Computed values

chalcopyrite NaPN$_{2}$ (I$\bar{4}$2d, No. 122) by r²SCAN+rVV10 -> calculated density 3.19 g/cm^3, decomposition energy (negative if stable) -227 meV atom⁻¹, cohesive energy (E$_{coh}$) 4.42 eV/atom
SrNiAl$_{2}$ (010) surface (Cmcm, No. 63) by RPBE (remark: on (010), next to Al and Sr) -> DFT-RPBE energy of side-by-side H$_{2}$ dissociation products -0.74 eV
MgAg$_{6}$Al$_{3}$ (P2$_{1}$/m, No. 11) by r²SCAN -> calculated density 7.49 g/cm^3, decomposition energy (negative if stable) 27 meV atom⁻¹, cohesive energy (E$_{coh}$) 3.04 eV/atom, N(E$_{F}$) 0.22 per eV per atom
Hf$_{4}$BN$_{3}$ (Pm$\bar{3}$m, No. 221), single tantalum impurity atom by r²SCAN -> solution energy of Ta relative to its pure element 0.77 eV, Ta solution enthalpy at saturation 1.12 eV, relaxation volume of the Ta solute -2.7 Å³
Ba$_{4}$In$_{2}$Te$_{2}$S$_{5}$ (P4/mbm, No. 127) by r²SCAN -> calculated density 5.01 g/cm^3, decomposition energy (negative if stable) -12 meV atom⁻¹, cohesive energy (E$_{coh}$) 4.25 eV/atom
Hf4AuC2N (R-3m) by r²SCAN -> mean atomic volume 14 A^3/atom
Ir$_{2}$Ga$_{5}$ (20$\bar{1}$) surface (C2/c, No. 15) by r²SCAN -> γ$_{surf}$ 1.0 J/m2
Pd$_{4}$Te$_{3}$Br$_{4}$ (P$\bar{1}$, No. 2) by r²SCAN+rVV10 -> modulus of rigidity (G) 10 GPa, Young's modulus (Y) 26 GPa
Cu$_{2}$HgSiS$_{4}$ (Pmn2$_{1}$, No. 31) by DD-RSH-CAM with spin-orbit coupling -> calculated electronic band gap 2.1 eV
MnCoSn$_{4}$ (I422, No. 97) by r²SCAN -> bulk modulus B$_{0}$ 74 GPa
Ba$_{3}$Nb$_{16}$O$_{23}$ (Cmmm, No. 65) by r²SCAN -> mean atomic volume 13 A^3/atom
FeGa$_{4}$Al (110) surface (I4/mcm, No. 140) by r²SCAN -> γ$_{surf}$ 0.9 J/m2
YZrRu$_{2}$ (112) surface (P4/mmm, No. 123) by r²SCAN+rVV10 -> γ$_{surf}$ 2.3 J/m2
Ag$_{6}$HgSiSe$_{6}$ (Pmn2$_{1}$, No. 31) by HSE06 -> calculated electronic band gap 1.0 eV [experiment: Ag6HgSiSe6 (orthorhombic γ-phase): band gap = 1.0 eV]
Cs$_{24}$Cr$_{7}$O$_{25}$(SO$_{3}$) (P1, No. 1) by HSE06 -> calculated E$_{g}$^dir 2.47 eV, calculated density 4.61 g/cm^3, decomposition energy (negative if stable) 31 meV atom⁻¹
Li$_{2}$SrSnTe$_{4}$ (I$\bar{4}$2m, No. 121) by HSE06+D3 -> mean atomic volume 30 A^3/atom
TiSiO4 (F-43m), neutral O vacancy by HSE06 -> total magnetic moment difference (cell with one vacancy minus perfect cell) 0.00 μB
HgTeSe$_{2}$ (P2$_{1}$/c, No. 14) by r²SCAN+rVV10 -> calculated density 6.97 g/cm^3, decomposition energy (negative if stable) 51 meV atom⁻¹, cohesive energy (E$_{coh}$) 2.25 eV/atom
CaNi2O4 (Cmcm) by r²SCAN (remark: the magnetic order is undecided) -> largest local moment 0.92 μB, saturation magnetization 0.34 T, magnitude of the spin polarisation P at the Fermi energy 100 %, min(E$_{non}$-FM) − E$_{FM}$ 4 meV per magnetic atom
Cs$_{2}$Zn$_{3}$S$_{4}$ (001) surface (Ibam, No. 72) by r²SCAN+rVV10 (remark: may be polar) -> γ$_{surf}$ 1.2 J/m2
MnRh4Ge2 (R-3m), (11-20) surface by r²SCAN -> electron work function 4.6 eV
Sb$_{2}$OSe$_{2}$ (P4/nmm, No. 129) by r²SCAN+rVV10 -> calculated density 6.29 g/cm^3, decomposition energy (negative if stable) 96 meV atom⁻¹, cohesive energy (E$_{coh}$) 3.35 eV/atom
cubic BZO by r²SCAN+rVV10 -> bulk modulus B$_{0}$ 168 GPa
UPt$_{2}$Ga (P6$_{3}$/mmc, No. 194) by r²SCAN -> mean atomic volume 19 A^3/atom